Crystal; Case; Theory; Remark; Thermochemical onset at 0 K [eV]
gas-phase dissociative electron attachment e⁻ + BMe3(thf) → BMe2(thf) + CH3⁻; thf: tetrahydrofuran; B2GP-PLYP-D3(BJ)//ωB97X-D3(BJ); not checked against measurements; 4.20
the gas-phase dissociative ionization e⁻ + BMe2(hfac) → BMe2⁺ + hfac + 2 e⁻; hfac: hexafluoroacetylacetonato; ωB97M-V//ωB97X-D3(BJ); not checked against measurements; 11.54
gas-phase ion-pair formation e⁻ + BMe3(NMe3) → BMe2(NMe3)⁺ + CH3⁻ + e⁻; -; CCSD(T)//ωB97X-D3(BJ); not checked against measurements; 8.22
gas-phase ion-pair formation e⁻ + GeMe2(iPr) → GeMe(iPr)⁺ + CH3⁻ + e⁻; -; CCSD(T)//ωB97X-D3(BJ); not checked against measurements; 9.71
gas-phase dissociative ionization e⁻ + InMe3(NCMe) → InMe2(NCMe)⁺ + CH3 + 2 e⁻; NCMe: acetonitrile; CCSD(T)//ωB97X-D3(BJ); not checked against measurements; 7.65
the gas-phase ion-pair formation e⁻ + SbMe2(OiPr) → SbMe2⁻ + OiPr⁺ (rearranged) + e⁻; -; B2GP-PLYP-D3(BJ)//ωB97X-D3(BJ); not checked against measurements; 7.88
gas-phase ion-pair formation e⁻ + Nb(SiMe3)F4 → Nb(SiMe3)F3⁺ (rearranged) + F⁻ + e⁻; -; B2GP-PLYP-D3(BJ)//ωB97X-D3(BJ); "not checked against measurements; a ground state's spin is unsure"; 9.08
gas-phase dissociative electron attachment e⁻ + Ge(Me-amd)2 → Ge(Me-amd)⁻ (rearranged) + Me-amd; Me-amd: N,N'-dimethylacetamidinato; PBE0-D3(BJ)//ωB97X-D3(BJ); not checked against measurements; 2.93
gas-phase ion-pair formation e⁻ + PdF(hfac) → Pd(hfac)⁺ + F⁻ + e⁻; hfac: hexafluoroacetylacetonato; B2GP-PLYP-D3(BJ)//ωB97X-D3(BJ); not checked against measurements; 8.55
gas-phase ion-pair production with cation rearrangement (e⁻ + ScCl₂(NiPr₂) → ScCl(NiPr₂)⁺ + Cl⁻ + e⁻); -; r2SCAN-D4//ωB97X-D3(BJ); not checked against measurements; 7.35
the gas-phase dissociative ionization e⁻ + Pt(MeCp)HMe2 → Pt(MeCp)HMe + CH3⁺ + 2 e⁻; -; r2SCAN-D4//ωB97X-D3(BJ); not checked against measurements; 12.30
gas-phase dissociative electron attachment e⁻ + ZnH(NHtBu) → ZnH + NHtBu⁻; -; CCSD(T)//ωB97X-D3(BJ); not checked against measurements; 2.80
gas-phase dissociative electron attachment e⁻ + As(OH)(OiPr)2 → As(OH)(OiPr) + OiPr⁻; -; r2SCAN-D4//ωB97X-D3(BJ); not checked against measurements; 1.58
gas-phase dissociative ionization e⁻ + Pt(CO)2(NCMe) → Pt(CO)(NCMe) + CO⁺ + 2 e⁻; NCMe: acetonitrile; ωB97M-V//ωB97X-D3(BJ); "not checked against measurements; unsure, as CCSD(T) disagrees"; 14.90
gas-phase dissociative electron attachment e⁻ + Hf(OMe)4(NMe3) → Hf(OMe)3(NMe3)⁻ + OCH3; -; B2GP-PLYP-D3(BJ)//ωB97X-D3(BJ); not checked against measurements; 5.33
gas-phase dissociative ionization e⁻ + Mo(CO)5(thf) → Mo(CO)4(thf) + CO⁺ + 2 e⁻; thf: tetrahydrofuran; ωB97M-V//ωB97X-D3(BJ); not checked against measurements; 15.58
the gas-phase dissociative ionization e⁻ + Ti(NMe2)3 → Ti(NMe2)2 + NMe2⁺ (rearranged) + 2 e⁻; -; B2GP-PLYP-D3(BJ)//ωB97X-D3(BJ); not checked against measurements; 9.39
Cr(CO)₂⁻ formation through loss of neutral C₆H₆ in DEA to gaseous Cr(C₆H₆)(CO)₂; -; r2SCAN-D4//ωB97X-D3(BJ); "not checked against measurements; a ground state's spin is unsure"; 1.51
gas-phase dissociative electron attachment e⁻ + YPhCl2 → YPhCl⁻ (rearranged) + Cl; -; r2SCAN-D4//ωB97X-D3(BJ); not checked against measurements; 4.44
the gas-phase dissociative electron attachment e⁻ + WCl5(OH) → WCl5 + OH⁻; -; CCSD(T)//ωB97X-D3(BJ); "not checked against measurements; some of this molecule's thresholds have a large triples correction"; 1.10
gas-phase dissociative electron attachment e⁻ + TeH(NEt2) → Te(NEt2) + H⁻; -; r2SCAN-D4//ωB97X-D3(BJ); not checked against measurements; 1.70
the gas-phase dissociative ionization e⁻ + YCp2(SiH3) → YCp2⁺ + SiH3 + 2 e⁻; -; r2SCAN-D4//ωB97X-D3(BJ); not checked against measurements; 7.43
gas-phase ion-pair formation e⁻ + Ru(CO)4(py) → Ru(CO)3(py)⁻ + CO⁺ + e⁻; py: pyridine; r2SCAN-D4//ωB97X-D3(BJ); not checked against measurements; 13.85
gas-phase ion-pair formation e⁻ + PdF(acac) → Pd(acac)⁺ + F⁻ + e⁻; acac: acetylacetonato; ωB97M-V//ωB97X-D3(BJ); not checked against measurements; 7.75